First-principles data

We ran ωB97M-V//r2SCAN+rVV10 on the reaction N-H* + HfCl4 → N-HfCl3* + HCl at a full inhibitor layer of 1,2,4-triazole (bound by triazole + NH2* → C2H2N3* + NH3; 3.4 per nm²), less one molecule per cell, on a-Si3N4 slab terminated by NH2 (4.3 nm⁻²) and NH (4.3 nm⁻²) (surface cell area 1.16 nm²) (remark: not checked against measurements; an unconfirmed saddle; its edge-sharing tetrahedra may be unusually reactive; one patch of a glass that a learned potential made; the slab has a lower form) and found that its energy of the transition state with respect to the separated reactants is 0.15 eV, its reaction barrier from the adsorbed state is 2.39 eV and its ΔE_TS, inhibited minus uninhibited surface, each at its best site is 1.48 eV. When an O atom (bonded to 2 In and 1 Ga; 2.92 Å from the defect) at an O vacancy (charge +2; the missing O was bonded to 2 In and 1 Ga; nearest metals In at 2.4 Å, Ga at 2.6 Å, Ga at 2.8 Å, In at 3.0 Å and Ga at 3.2 Å) in amorphous oxide with a metal composition of In:Ga:Zn = 1:2:1 is calculated with HSE06 on r2SCAN geometries (remark: such values missed their lab check; a learned potential made the glass), the ¹⁷O quadrupole coupling constant (C_Q) is 5.19 MHz. When the reaction O-H* + SiH3(NiPr2) → O-SiH2(NiPr2)* + H2 (SiH3(NiPr2) = (diisopropylamino)silane) on amorphous SiO2 surface with an OH density of 4.1 nm⁻² (surface cell area 1.45 nm²) is calculated with ωB97M-V//r2SCAN+rVV10 (remark: not checked against measurements; one patch of a glass that a learned potential made; the slab has a lower form), the E(separated products) − E(separated reactants) is -1.58 eV and the reaction energy including product desorption, relative to the separated reactants, with the surface annealed is -1.68 eV. When the reaction CHNH2* → NH2* + CH* on Ir(111) precovered with 9.7 F per nm² (1.03 nm² cell) is calculated with RPBE//rev-vdW-DF2, the forward activation barrier from the adsorbed reactant is 1.45 eV, the reverse activation barrier from the separately adsorbed products is 1.06 eV and the change in transition-state energy from the clean surface, with both energies relative to the gas is -0.49 eV. When gaseous W(CO)2(PH3) (name: dicarbonyl(phosphine)tungsten) is calculated with ωB97M-V//ωB97X-D3(BJ) (remark: not checked against measurements; a ground state's spin is unsure), the adiabatic IP is 6.86 eV. When a surface Zn atom (bonded to 3 O, and to O of the adsorbate; 0.7 Å below the adsorbate-free surface's top heavy atom; one of 3 alike) beside reacted Si(OEt)4 (split into C6H15O3Si (on O and Zn) and C2H5O (on Zn)) on bare amorphous InGaZnO4 (coverage 0.86 per nm²) is calculated with PBEsol ΔSCF on r2SCAN+rVV10 geometries (remark: its lab check passed, but had no case like this; one small patch, and a learned potential made the glass; its calibration, in a metal, may not carry over; other products may be lower), the Zn 2p3/2 BE (vs. E_vac of the adsorbate-free surface, one-point calibration to experiment) is 1027.48 eV. When diethylzinc adsorbed on amorphous Al2O3 surface with an OH density of 7.2 nm⁻² (1.11 nm² periodic slab, gas held at 10 Pa) is calculated with transition-state theory on r2SCAN+rVV10 (remark: not checked against measurements; one patch of a glass that a learned potential made; the slab has a lower form), the log10 of the equilibrium fractional coverage by the intact molecule at 250 °C, ignoring reactions is -3.1. We ran ωB97M-V//ωB97X-D3(BJ) on the gas-phase electron-impact dissociative ionization e + CH2FCH=CH2 → CH2FCCH2⁺ + H + 2e (parent molecule: 3-fluoropropene) and found that its 0 K thermochemical threshold energy is 12.56 eV. When Fe_Si in Si-I (charge -1, spin 5/2, about Td symmetry, nucleus: Fe with 4 Si at 2.39 Å, part of the defect and with the most spin) is calculated with DD-PBE0 on HSE06 geometries, the N↑ − N↓ in the atom's Voronoi cell is 3.589 electrons. We ran HSE06 on r2SCAN geometries on an In atom (bonded to 6 O at 2.09 to 2.37 Å) in amorphous ternary oxide containing indium and zinc in a mole ratio of 5 to 1 (defect-free quenched configuration #2) (remark: such values missed their lab check, which had only other elements; a learned potential made the glass) and found that its C_Q (e²qQ/h) of ¹¹⁵In is -240 MHz. We ran r2SCAN+rVV10 on rutile TiO2 with 2 Ga for Ti and 1 O vacancy in 8 formula units (lowest arrangement found, (001) film at +2% biaxial strain, space group P1) (remark: not checked against measurements) and found that its calculated bandgap is 2.5 eV. We ran HSE06 on Ru_i in ceria (CeO2) [Fm-3m, No. 225] (remark: a lower state may be missing; a charge may not be stable; this method missed its lab check on levels) and found that its zero-phonon line (ZPL) for hole capture at q = +3 is 2.10 eV, its d_FC (hole capture, initial charge state +3) is 1.58 eV, its mean phonon energy ħω for hole capture at q = +3 is 39 meV, its Huang–Rhys factor S (lower bound, hole capture, q = +3) is 40.9 and its classical NMP hole-capture barrier (initial charge state +3) is 0.04 eV. We ran ωB97M-V//ωB97X-D3(BJ) on the gas-phase dissociation CoF(OH)⁺ → CoF + OH⁺ (remark: not checked against measurements; a ground state's spin is unsure; spin-contaminated) and found that its 0 K dissociation energy is 6.95 eV. When amorphous WN is calculated with r2SCAN (remark: not checked against measurements; a learned potential made the glass), the density is 14.01 g/cm³ and the rough bulk modulus is 280 GPa. When the isolated neutral C–Ni diatomic system (spin treatment: unrestricted, state: lowest found) is calculated with scalar-relativistic ωB97M-V (remark: unlike r2SCAN's), the 2M_S at R = 1 Å is 0.00 and the 2M_S at R = 1.1 Å is 0.00. When wurtzite GaN alloyed with B at 16.7% of the cation sites ((0001) film, -2% epitaxial strain, one Ga40B8N48 SQS supercell) is calculated with r2SCAN (remark: not checked against measurements), the lattice constant a is 3.015 angstrom and the unit-cell dimension along the c axis is 5.101 angstrom. We ran TASK on r2SCAN+rVV10 geometries on a ferroelectric Pca2_1 ZrO2(001) film sandwiched between Ti-terminated TiN(111) electrodes under short-circuit conditions (NaCl-type TiN strained onto a film of 6 cation planes, sharp-interface monodomain model, polarization relative to the cubic CaF₂-type structure) (remark: the same calculation in r2SCAN+rVV10 missed its lab check; the film is so thin that its interfaces distort its middle; includes any change in the interface's bonding) and found that its Δφ_Bn on switching P from pointing toward the electrode to pointing away from it is 0.39 eV. We ran ωB97X-D3(BJ) on the transition state on the gas-phase abstraction pathway from SiHCl3 + H to SiHCl2 + HCl (on the doublet surface) and found that its magnitude of ν_imag is 171 cm-1, its Si–H distance for the extra bond between the two reactants is 1.61 angstrom, its Mayer bond order of the additional Si–H bond between the two reactants is 0.57, its net Hirshfeld charge on the first reactant moiety is -0.04 e and its sum of atomic spin populations over the first reactant is 0.72. When vacancy-trapped boron in Co [Fm-3m, No. 225] (ferromagnetic host, boron adjacent to 12 cobalt atoms, counting the energy to form the vacancy, supplied by B2H6 giving off H2) is calculated with r2SCAN on rescaled RPBE geometries (remark: not checked against measurements; this functional tends to overestimate metals' moments), the solution energy without ZPE correction is 1.59 eV and the solution energy including RPBE zero-point energy is 1.17 eV. We ran r2SCAN-D4/SMD//B3LYP-D4 on the aqueous oxidation of the Ge-Ge bond of Ge(GeH3)(OH)2-GeH3 (a cluster model of germanium) by peracetic acid with HF (multi-step oxidation pathway, 3 extra explicit waters, 1 mol L⁻¹ pre-associated etchant) (remark: this method missed its lab check) and found that its Gibbs free energy of the reactant complex relative to the separated reactants at 25 °C is 1.7 kJ/mol, its ΔG_IM relative to the sum of the isolated reactants (adduct intermediate, T = 25 °C) is 17.6 kJ/mol, its Gibbs energy of the second transition state relative to the separated reactants (2 Ge-O bonds form, Ge-Ge breaks and O-O breaks, 25 °C) is 43.6 kJ/mol and its Gibbs free energy of the product complex relative to the separated reactants at 25 °C is -363.7 kJ/mol. When a free-standing β-Ga2O3 (001) slab (C2/m phase) with 2 cation layers (indexed with a = 12.2 Å, b = 3.0 Å, c = 5.8 Å, no adsorbates) is calculated with r2SCAN+rVV10 (remark: not checked against measurements; the film left that phase as it relaxed, and what it became depends on the search), the excess stress per surface in the direction of the 3.04 Å cell edge (positive values tensile) is -1.17 N/m, the surface excess stress per side of the slab, at right angles to the 3.04 Å cell axis (negative if compressive) is 5.06 N/m and the unsigned excess shear stress τ per film face along the cell's 3.04 Å side is 0.01 N/m. When the (Ti_In–Vac_In) defect complex in bixbyite In2O3 [Ia-3, No. 206] (charge -1, spin 1/2, on the In site with 6 O at a mean 2.18 Å and the In site with 6 O at a mean 2.19 Å, about C1 symmetry, nucleus: In with 6 O at 2.13 to 2.23 Å, 4.7 Å from the atom with the most spin) is calculated with HSE06 (remark: this charge is never the stable one; the isotropic part lacks core polarization), the ¹¹⁵In hyperfine A-tensor eigenvalue with the smallest absolute value is -17.3 MHz, the A(¹¹⁵In) principal value (second largest in magnitude) is -20.1 MHz and the ¹¹⁵In HFC tensor principal value of greatest magnitude is -20.3 MHz. When the aqueous conversion of [HfF4(H2O)2] (octahedral, singlet) to [HfF4(H2O)3] (capped trigonal prismatic, singlet) (any H2O consumed or released counted as liquid water) is calculated with LC-ωPBE-D3(BJ)/SMD//B3LYP-D4 with no outer waters (remark: not checked against measurements), the standard free energy change ΔG° at 25 °C is 23.0 kJ/mol. When interstitial Ti in hexagonal La2O3 [P-3m1] is calculated with r2SCAN (remark: this charge state isn't settled), the QTAIM charge of the Ti atom with the defect in the +4 charge state is 2.22 e, the QTAIM charge of the Ti atom with the defect in the +2 charge state is 1.61 e, the QTAIM charge of the Ti atom with the defect in the +1 charge state is 1.25 e, the QTAIM charge of the Ti atom with the defect in the -1 charge state is 1.25 e and the QTAIM charge of the Ti atom with the defect in the -2 charge state is 1.18 e. When the removal of one surface atom as SnCl4(g) on hydroxylated rutile SnO2(110), with 4.7 terminal OH and 4.7 bridging OH per nm², after replacing 7.0 OH per nm² by Cl (1.29 nm² supercell) is calculated with rev-vdW-DF2//r2SCAN+rVV10 (remark: not checked against measurements; an upper bound; sensitive to the slab's thickness), the lowest removal energy found among the sites, with any ligands supplied by the surface is 4.89 eV. We ran CCSD(T)//ωB97X-D3(BJ) on Cl⁺ fragment ion production via e⁻ + InCl3(NH3) → InCl2(NH3) + Cl⁺ + 2e⁻ in the gas phase (remark: not checked against measurements) and found that its 0 K thermochemical threshold energy is 16.93 eV. When the reaction CH3CH* → CH3C* + H* on Si-terminated TiSi(210) (axes b < c < a) is calculated with rev-vdW-DF2 (remark: this method missed its lab check), the forward activation barrier from the adsorbed reactant is 0.91 eV. When the 12 non-hydroxyl O atoms (those within 4 Å of the defect) at interstitial H (charge -1; as a hydroxyl; nearest metals Ga at 2.4 Å, Zn at 2.6 Å, In at 2.7 Å, Ga at 2.8 Å and In at 2.9 Å) in amorphous oxide with a metal composition of In:Ga:Zn = 3:2:1 is calculated with r2SCAN (remark: not checked against measurements; a learned potential made the glass; it may ionize in a larger cell; metals trap two of the electrons, and in HSE06 such forms are almost never as stable as charge +1; without the cell's charged background, about 0.2 eV higher per unit of positive charge), the average initial-state O 1s BE shift vs. the same atoms in the defect-free cell is 0.10 eV. We ran collision-limit rate theory on CCSD(T)//ωB97X-D3(BJ) on the gas-phase ligand exchange Al(CH3CH(CH3)O)(CH3)2 + Zn(C2H5)2 → Al(CH3CH(CH3)O)(C2H5)(CH3) + Zn(C2H5)(CH3) (remark: not checked against measurements; no saddle was found, and the real rate may be far lower) and found that its log10 of an upper limit on the rate constant (cm³ molecule⁻¹ s⁻¹) at 100 °C in the high-pressure limit is -9.9, its log10 of an upper limit on the rate constant (cm³ molecule⁻¹ s⁻¹) at 200 °C in the high-pressure limit is -9.8, its log10 of an upper limit on the rate constant (cm³ molecule⁻¹ s⁻¹) at 300 °C in the high-pressure limit is -9.8 and its log10 of an upper limit on the rate constant (cm³ molecule⁻¹ s⁻¹) at 400 °C in the high-pressure limit is -9.8. When a freestanding anatase (I41/amd) TiO2 (001) slab with 6 cation layers (2×2 slab, coverage of 8 H2O per 57 Å² on each face) is calculated with LDA on r2SCAN+rVV10 geometries (remark: not checked against measurements; some molecules are loosely bound and turn easily; sensitive to the arrangement of H), the vacuum-level difference ΔE_vac between the two sides (absolute value) is 0.00 eV. We ran r2SCAN+rVV10//rev-vdW-DF2 on the reaction MoF6(g) + SiH2I2(g) → Mo(s) + SiF4(g) + 2 HF(g) + 2 I(g) (remark: this method missed its lab check, putting depositions too far uphill) and found that its E_elec(products) − E_elec(reactants) is -0.40 eV, its ΔG_rxn (200 °C, each gas at 1 bar) is -1.92 eV, its ΔG_rxn (300 °C, each gas at 1 bar) is -2.26 eV and its ΔG_rxn (400 °C, each gas at 1 bar) is -2.60 eV. We ran r2SCAN+rVV10 on the reaction SiH3(g) + H* → SiH4(g) (abstraction by a radical) at a surface C atom on 4H-SiC(000-1) covered by adsorbed hydrogen (cell area 0.98 nm²) and found that its TS bond length of the new Si-H bond is 1.61 angstrom, its TS bond length of the scissile C-H bond is 1.59 angstrom and its lower bound on the imaginary frequency of the transition state is 692 cm-1.